Computed values

The point defect Al_Mg in ordered Mg2Sn0.5Si0.5O4 (F-43m) (substitution level 1/8) was studied in PBEsol+D3(BJ) (remark: doubtful: it includes the strain energy of another functional's geometry), where its substitution energy equals 1.13 eV.
The neutral point defect V_Ge in ordered Sn0.5Ge0.5O2 (Cmmm) (24 atoms per supercell, pure elements as reference) was studied in DFT (PBEsol), where its defect formation energy equals 11.65 eV.
The point defect Ga_Al in AlW3C2 (P63/mmc) (25% Ga-doped) was studied in DFT (PBE), where its density of states within about 0.4 eV of the Fermi level equals 0.607 states/eV per atom.
the CuNi (110) surface (C2/m) (9.5 Å thick film) was studied in r2SCAN meta-GGA, where its density of states within about 0.2 eV of the Fermi level equals 0.793 states/eV per atom, its spin polarisation near the Fermi level equals -56.63 % and its largest spin moment on one atom equals 0.818 μB.
Within DFT (PBEsol), an isolated sheet of CrVCl6 is found to have a mean distance to the nearest neighbour of 2.331 Å, a height between the outermost atoms of 2.672 Å, a lattice constant a of 5.983 Å, a mean distance from Cr to its 6 nearest neighbours of 2.328 Å and a mean distance from V to its 6 nearest neighbours of 2.354 Å.
The (010) surface of ZrTiS4 (P21/m) (7.3 Å film) was studied in DFT (PBE), where its electron affinity equals 5.11 eV.
Within DFT-LDA, the point defect Cl_S (next to 3 Mo) in MoTiS4 (P-6m2) (substitution level 1/16) is found to have a density of states within about 0.4 eV of the Fermi level of 0.260 states/eV per atom.
Within r2SCAN meta-GGA, the CoTiSi (10-10) surface (P-62m) (15.6 Å thick film) (remark: doubtful: it includes the strain energy of another functional's geometry) is found to have a surface energy of 3.04 J/m².
Within DFT (PBE), a sheet of BiSc3Se2Te2S2 is found to have an energy of formation of -1.23 eV per atom.
SnSi2Ge3 (P3m1) was studied in DFT (PBEsol) (remark: without LO-TO splitting), where its top optical phonon equals 392 cm⁻¹.
the PdNiLi4As4 (100) surface (C2/m) (6.3 Å thick film) was studied in PW91, where its density of states within about 0.2 eV of the Fermi level equals 0.207 states/eV per atom.
wurtzite HgS was studied in HSE06 hybrid DFT, where its calculated band gap equals 0.39 eV. In experiments on HgS (α (trigonal)), the band gap is 2.0 eV.
Within PET-OMat-S (machine-learned potential), the (110) surface of Co2Al5 (C2/m) (10.4 Å film) is found to have a surface energy of 1.65 J/m².
Within DFT (PBEsol), ordered Cd0.5Hg0.5ZnPCl (Pmm2) is found to have a volume of 24.3 Å³ per atom.
Within MACE-MPA-0 (machine-learned potential), NiCoRu2 (Pmmm) is found to have a shear modulus (Hill average) of 132.1 GPa, a Young's modulus (Hill average) of 339.5 GPa, a Poisson's ratio (Hill average) of 0.286, a longitudinal speed of sound in a polycrystal of 6.420 km/s, a transverse speed of sound in a polycrystal of 3.517 km/s and an elastic Debye temperature of 503.9 K.
Within MACE-MPA-0 (machine-learned potential), SnZnAg2O4 (C2/m) is found to have a shear modulus (Hill average) of 34.26 GPa, a Young's modulus (Hill average) of 92.76 GPa, a Poisson's ratio (Hill average) of 0.354, a longitudinal speed of sound in a polycrystal of 4.727 km/s, a transverse speed of sound in a polycrystal of 2.249 km/s and an elastic Debye temperature of 310.9 K.
Within r2SCAN+D3(BJ), an isolated sheet of monoclinic GeAs (1L nanosheet) is found to have a mean distance to the nearest neighbour of 2.439 Å, a height between the outermost atoms of 5.018 Å, a lattice constant a of 3.763 Å and a lattice constant b of 21.79 Å.
Within DFT-LDA, ZnCuNi2 (Fm-3m) (remark: doubtful: it includes the strain energy of another functional's geometry) is found to have an energy of formation of -0.13 eV per atom.
Within DFT (PBEsol), the (001) surface of TiAu2 (I4/mmm) (12.7 Å film) is found to have a mean distance to the nearest neighbour of 2.776 Å, a distance between the film's outermost nuclei of 11.24 Å and a shortest distance between two atoms of 2.762 Å.
ZnHgCdTe3 (Imm2) was studied in PET-OMat-S (machine-learned potential), where its energy of formation equals -0.35 eV per atom.
ScZnAlO4 (R3m) was studied in HSE06 hybrid DFT, where its calculated band gap equals 5.08 eV.
The (11-20) surface of AgCuAl2 (P-6m2) (4.3 Å film) was studied in DFT (PBEsol) (remark: doubtful), where its density of states within about 0.2 eV of the Fermi level equals 0.493 states/eV per atom.
The neutral point defect V_N (site 2 of 2) in beta-Si3N4 (P63/m) (28-atom supercell) was studied in DFT-LDA, where its calculated widest gap near the Fermi level equals 2.315 eV and its calculated gap between filled and empty levels equals 0.000 eV. As measured, undoped Si3N4 (amorphous) has a band gap of 5.0 eV (298 K).
The point defect Bi_Se (next to 3 W) in CrWSe4 (P-6m2) (substitution level 1/16) was studied in DFT (PBE) (remark: doubtful: the moment doesn't fit the electron count, so bands are partly filled on this k-mesh), where its calculated gap between filled and empty levels equals 0.000 eV.